{"compound": "Hf6CN", "space_group": "No. 163", "system": "Pb dopant on a Hf site, 1 in every 24 substituted", "method": "PET-OMat-S (machine-learned potential)", "substitution energy [eV]": 2.13}
{"compound": "BaSrPdAl", "space_group": "No. 160", "system": "Ni dopant on an Al site, 1 in every 7 substituted", "method": "r2SCAN+rVV10", "substitution energy [eV]": 0.85}
{"compound": "ordered Sn0.25Ge0.75", "space_group": "No. 8", "system": "Si dopant on a Ge site (site 4 of 12), 1 in every 36 substituted", "method": "PBEsol", "substitution energy [eV]": 0.13}
{"compound": "ordered ZnS0.2Se0.8", "space_group": "No. 82", "system": "Te dopant on a Se site, 1 in every 16 substituted", "method": "r2SCAN+D3(BJ)", "remark": "doubtful: it includes the strain energy of another functional's geometry", "substitution energy [eV]": 0.78}
{"compound": "γ′-trinickel aluminide", "space_group": "No. 221", "system": "Rh dopant on an Al site, 1 in every 8 substituted", "method": "LDA", "remark": "doubtful: it includes the strain energy of another functional's geometry", "substitution energy [eV]": 2.25}
{"compound": "fluorite-type CoSi2", "space_group": "Fm-3m", "system": "Ge substituting for Co, 1 in 8", "method": "LDA", "remark": "doubtful: it includes the strain energy of another functional's geometry", "substitution energy [eV]": 2.89}
{"compound": "selenium monosulfide (SeS)", "space_group": "No. 19", "system": "Sb dopant on a Se site (site 2 of 2), 1 in every 16 substituted", "method": "HSE06+D3(BJ)", "remark": "doubtful: it includes the strain energy of another functional's geometry", "substitution energy [eV]": 0.37}
{"compound": "UPS", "space_group": "No. 129", "system": "Cl dopant on a S site, 1 in every 8 substituted", "method": "LDA", "substitution energy [eV]": 0.75}
{"compound": "TaOCl2Br", "space_group": "C2/m", "system": "Te substituting for Cl (2-fold site), 1 in 12", "method": "rVV10", "substitution energy [eV]": 2.92}
{"compound": "hexagonal WSi2", "space_group": "P6222", "system": "Gd substituting for W, 1 in 9", "method": "SevenNet-0 (machine-learned potential)", "substitution energy [eV]": -0.11}
{"compound": "rock-salt chromium nitride", "space_group": "No. 225", "system": "Pt dopant on a Cr site, 1 in every 16 substituted", "method": "PBEsol", "remark": "not the ground state", "substitution energy [eV]": 4.64}
{"compound": "Ca6Al2O", "space_group": "C2/m", "system": "N substituting for O, 1 in 4", "method": "HSE06", "substitution energy [eV]": 3.45}
{"compound": "Ba3Hf2ZrO9", "space_group": "P-3m1", "system": "Ta substituting for Hf, 1 in 6", "method": "PBEsol", "substitution energy [eV]": 2.36}
{"compound": "TiTaV2Ge2", "space_group": "No. 99", "system": "Pb dopant on a Ta site, 1 in every 4 substituted", "method": "PET-OMat-S (machine-learned potential)", "substitution energy [eV]": 3.81}
{"compound": "ordered GeS0.25Se0.75", "space_group": "No. 6", "system": "P dopant on a S site (site 1 of 2), 1 in every 4 substituted", "method": "r2SCAN+rVV10", "substitution energy [eV]": 1.56}
{"compound": "MoIr3", "space_group": "No. 194", "system": "Rh dopant on a Mo site, 1 in every 6 substituted", "method": "LDA", "remark": "doubtful: it includes the strain energy of another functional's geometry", "substitution energy [eV]": 1.76}
{"compound": "CaAg2In2", "space_group": "No. 69", "system": "Ga dopant on an In site (5-fold site), 1 in every 12 substituted", "method": "SG4", "remark": "doubtful: it includes the strain energy of another functional's geometry", "substitution energy [eV]": -0.18}
{"compound": "Hf2Nb2TiC5", "space_group": "No. 160", "system": "W dopant on a Ti site, 1 in every 4 substituted", "method": "PET-MAD-S 1.6 (machine-learned potential)", "substitution energy [eV]": 1.90}
{"compound": "ordered Cd0.75Zn0.25Se0.75Te0.25", "space_group": "No. 160", "system": "Cl dopant on a Te site, 1 in every 4 substituted", "method": "HSE06", "remark": "doubtful: it includes the strain energy of another functional's geometry", "substitution energy [eV]": 0.53}
{"compound": "magnesium telluride (MgTe)", "space_group": "No. 166", "system": "As dopant on a Te site, 1 in every 14 substituted", "method": "rVV10", "substitution energy [eV]": 1.64}
{"compound": "Cs2Li2ZrSe4", "space_group": "No. 21", "system": "As dopant on a Se site, 1 in every 16 substituted", "method": "PBEsol", "substitution energy [eV]": 2.63}
{"compound": "In2GeSiO7", "space_group": "No. 8", "system": "Pb dopant on an In site, 1 in every 6 substituted", "method": "PET-OMat-S (machine-learned potential)", "substitution energy [eV]": 1.95}
{"compound": "Zr5Si3", "space_group": "No. 69", "system": "Ga dopant on a Si site (9-fold site), 1 in every 12 substituted", "method": "LDA", "remark": "doubtful: it includes the strain energy of another functional's geometry", "substitution energy [eV]": 0.95}
{"compound": "Mg5Ag6Al", "space_group": "C2/m", "system": "Sn substituting for Mg (site 3 of 3), 1 in 10", "method": "PBEsol", "substitution energy [eV]": 0.45}
{"compound": "Hf2ZrS3Se3", "space_group": "R3", "system": "V substituting for Zr, 1 in 4", "method": "HSE06", "remark": "doubtful: it includes the strain energy of another functional's geometry", "substitution energy [eV]": 2.49}
{"compound": "Ba2MnO3", "space_group": "No. 15", "system": "Sr dopant on a Ba site (site 2 of 2), 1 in every 8 substituted", "method": "r2SCAN+rVV10", "remark": "not the ground state; doubtful: it includes the strain energy of another functional's geometry", "substitution energy [eV]": -0.01}
{"compound": "osbornite (titanium nitride)", "system": "Rh dopant on a Ti site, 1 in every 16 substituted", "method": "vdW-DF3-opt2", "remark": "doubtful: it includes the strain energy of another functional's geometry", "substitution energy [eV]": 5.94}
{"compound": "HfZr3NbS10", "space_group": "No. 156", "system": "Sb dopant on a S site (site 7 of 10), 1 in every 30 substituted", "method": "PET-OMat-S (machine-learned potential)", "remark": "doubtful: it includes the strain energy of another functional's geometry", "substitution energy [eV]": 3.19}
{"compound": "FrLiZnPo2", "space_group": "No. 119", "system": "Sb dopant on a Po site, 1 in every 10 substituted", "method": "PBEsol", "substitution energy [eV]": 1.30}
{"compound": "Zr5Te6", "space_group": "No. 164", "system": "Fe dopant on a Zr site (site 1 of 4), 1 in every 15 substituted", "method": "PBEsol", "substitution energy [eV]": 3.45}
{"compound": "yttrium scandate (YScO3)", "space_group": "No. 62", "system": "Cr dopant on a Sc site, 1 in every 8 substituted", "method": "PBEsol", "substitution energy [eV]": 4.03}
{"compound": "Pd6Ge2As", "space_group": "P31m", "system": "Pb substituting for Ge, 1 in 12", "method": "r2SCAN", "substitution energy [eV]": 0.79}